Simulation summary

When Ge2Rh2Sc (No. 139) is calculated with r2SCAN, the calculated band gap is 0.0 eV.